Simulation summary

Al-terminated Ta2AlC(0001) covered by CoAl(110) | r²SCAN+rVV10 | W_sep: 3.81 J/m^2 | work of adhesion (capped at twice the metal surface energy): 3.81 J/m^2 | equilibrium wetting angle θ_eq: 65 ° | interface spacing: 2.09 Å
LaRu2 contact to 6H-SiC(000-1) | r²SCAN | interface energy E_int: 1.05 J/m^2
Ru2Si(001) [Pnma]/SrTiN2(001) [P4/nmm] contact | r²SCAN+rVV10 with HSE06 band edges (remark: this method failed a lab check: a barrier's change between two metals on one substrate) | Schottky barrier height for electrons: 0.15 eV | Schottky barrier height for holes: 1.77 eV
P-31m BaSb2O6(10-11) on Pbca HfO2(010) | r²SCAN+rVV10 with HSE06 band edges | barrier height for holes going from BaSb2O6 to HfO2: -0.30 eV | barrier height for electrons going from HfO2 to BaSb2O6: -1.44 eV